Ir4GaAl3 intermetallic (P4/mmm, no. 123); r2SCAN; formation energy from the elements: -0.88 eV/atom